Sn3Ge2 in Cm, monoclinic; PET-MAD-S 1.6 (machine-learned potential); formation enthalpy 0.25 eV per atom
Ca6PdBi2 in P-62m, hexagonal; BEEF-vdW (remark: doubtful: it includes the strain energy of another functional's geometry); formation enthalpy -0.63 eV per atom
Sc6Ru5Ag in Immm, orthorhombic; DFT (r2SCAN); formation enthalpy -0.58 eV per atom
Co3NiAu2Cu2N2 in Fmmm, orthorhombic; DFT (PBEsol); formation enthalpy -0.01 eV per atom
BeAg2SiTeSe3 in P1; DFT (PBEsol); formation enthalpy -0.30 eV per atom
aluminium niobate (AlNbO4) in I4_1md, tetragonal; DFT (PBEsol); formation enthalpy -2.84 eV per atom
FeSn2 in I4/mcm; DFT (PBEsol) (remark: not the ground state); formation enthalpy -0.07 eV per atom
Ag4Au4Sn in Imm2, orthorhombic; DFT (PBEsol); formation enthalpy -0.06 eV per atom
NbCrS5 in P2_1/m, monoclinic, sheet, 1L; rVV10; formation enthalpy -0.79 eV per atom
Co6AgIrAl8 in Pm-3m, cubic; DFT (PBEsol); formation enthalpy -0.53 eV per atom
Ti3FeIr2 in P4/mmm; DFT (PBEsol); formation enthalpy -0.72 eV per atom
CaNiO3 in R-3c, rhombohedral; hybrid DFT (HSE06) (remark: doubtful: it includes the strain energy of another functional's geometry); formation enthalpy -1.55 eV per atom